According to rev-vdW-DF2, atomic Cl on the TiN(100) surface (1.4 Cl atoms/nm², most stable site) has a Cl vibrational frequency (lowest of three modes, frozen lattice) of 83 cm-1, a wavenumber ν̃ of the second highest of three localised chlorine vibrations in a static lattice of 87 cm-1 and a highest of three vibrational eigenfrequencies with only the Cl atom free to move of 256 cm-1.